Computed values

bare (111)-oriented copper surface, ordered monolayer of the thiol C4H10S (R-SH → RS* + ½ H2, R = butyl), molecules packed at 3.64 per nm², 1 to a cell | optB88-vdW on rev-vdW-DF2 geometries (remark: not checked against measurements; without the metal adatoms that real thiolates bind) | grafting energy per molecule from the vapour onto the ungrafted surface (favourable when negative) -1.48 eV
V_O centre in the near-interface region of the Al₂O₃/4H-SiC(0001) system, 0.8 Å into the amorphous Al2O3 from interface 1, the Si face, (0001), of 4H-SiC against Al2O3, total charge +1, reaction: H in the O vacancy → the vacancy + H on a nearby anion | r2SCAN + transition-state theory with a kT/h prefactor (remark: one path at one site in one model; not checked against measurements) | log10(k_forward [s⁻¹]), ZPE included, at 125 °C -19.0 | log10(k_forward [s⁻¹]), ZPE included, at 400 °C -5.7